Calculated properties

orthorhombic H3STl [#26] was studied in r²SCAN+rVV10, where its mean electron mass equals 0.53 electron masses.
tetragonal Cl4GaH4P [#88] was studied in r²SCAN+rVV10, where its mean electron mass equals 0.58 electron masses.
Within DFT (r2SCAN), monoclinic AgAs2CuO6 [#15] is found to have a mean electron mass of 0.71 electron masses.
triclinic BaH2O14P4Si [#2] was studied in DFT (r2SCAN), where its mean electron mass equals 0.56 electron masses.
Within DFT (r2SCAN), triclinic strontium ruthenium fluoride SrRuF6 [#2] is found to have a mean electron mass of 7.00 electron masses.
trigonal Br9Fr3Sb2 [#164] was studied in r²SCAN+rVV10, where its mean electron mass equals 0.45 electron masses.
Within DFT (r2SCAN), Ba3CuPtO6 [C2/c] is found to have a mean electron mass of 13.00 electron masses.
Within r²SCAN+rVV10, trigonal ordered Ga0.5Al0.5Se0.5S0.5 [#156] is found to have a mean electron mass of 0.56 electron masses.
monoclinic potassium strontium protactinium oxide K3Sr2PaO6 [#12] was studied in DFT (r2SCAN), where its mean electron mass equals 16.00 electron masses.
Within r²SCAN+rVV10, trigonal sodium barium scandium bromide NaBaScBr6 [#163] is found to have a mean electron mass of 15.00 electron masses.
Within r²SCAN+U+rVV10, monoclinic aluminum vanadium bromide Al2VBr8 [#15] is found to have a mean electron mass of 11.00 electron masses.
Within r²SCAN+rVV10, PbScInBr6 [P312] is found to have a mean electron mass of 5.50 electron masses.
Within DFT (r2SCAN), orthorhombic barium strontium silicide BaSrSi [#62] is found to have a mean electron mass of 0.92 electron masses.
RbAu [Pm-3m] was studied in DFT (r2SCAN), where its mean electron mass equals 0.27 electron masses.
orthorhombic GeO2 [#20] was studied in DFT (r2SCAN), where its mean electron mass equals 0.48 electron masses.
KTi4Cl11 [P1] was studied in r²SCAN+U, where its mean electron mass equals 2.70 electron masses.